TASK predicts that 2H-WSe2 (sheared by +1.12% between the [11-20] and [1-100] axes) (remark: doubtful) has an electron effective mass m* of 0.54 mₑ.
r2SCAN-L predicts that NiPtF6 (space group P312) has an electron effective mass m* of 1.74 mₑ.
DFT-PBEsol gives KAlSeTe (space group P21) an electron effective mass m* of 0.26 mₑ.
LMBJ gives Sr2AlNbO6 (space group Fm-3m) (+3% (001) biaxial strain, out-of-plane dimension fixed) (remark: doubtful) an electron effective mass m* of 1.37 mₑ.
r2SCAN+D3(BJ) predicts that C6H2F4O2 (space group P2_1/c) has an electron effective mass m* of 0.62 mₑ.
AM05 gives RbCl2 (space group I4/mmm) (+1.5% biaxial strain parallel to (110)) an electron effective mass m* of 1.42 mₑ.
MGGAC predicts that LaInOSe2 (space group P4/nmm) has an electron effective mass m* of 1.00 mₑ.
vdW-DF2 predicts that Ca2PtO4 (space group Cmmm) (under an applied pressure of 3 GPa) has an electron effective mass m* of 1.16 mₑ.
DFT-HSE06 predicts that LiBC4N4 (space group P-43m) has an electron effective mass m* of 2.15 mₑ.
DFT-HSE06 predicts that ScO2 (space group C2/m) (+2.4% (001) biaxial strain, out-of-plane dimension fixed) (remark: doubtful: the k-points may have missed a band edge, or a crossing of bands) has an electron effective mass m* of 1.40 mₑ.
DFT-PBEsol gives PbNi2F6 (space group P-31m) (remark: doubtful) an electron effective mass m* of 2.89 mₑ.
rev-vdW-DF2 gives Sb4S2TeSeCl4 (space group Cm) (remark: doubtful: it relaxed to a cell whose proportions differ from the given one's by over 8%) an electron effective mass m* of 0.63 mₑ.
DFT (LDA) gives Sr3Sb2O8 (space group R-3m) an electron effective mass m* of 0.36 mₑ.
r2SCAN+rVV10 predicts that PbGe2Cl6 (space group C2/m) (-2% uniaxial strain along [100]) has an electron effective mass m* of 0.53 mₑ.
TASK predicts that Y6WS12 (space group R-3) (-2.4% (0001) biaxial strain, out-of-plane dimension fixed) has an electron effective mass m* of 0.87 mₑ.
DFT-r2SCAN gives CaB2Se4 (space group Cccm) an electron effective mass m* of 0.49 mₑ.